Calculated properties

At the GGA-PBEsol level, the (100) surface of BaScSn (space group P4/nmm) (12.4 Å film) shows a work function of 3.05 eV.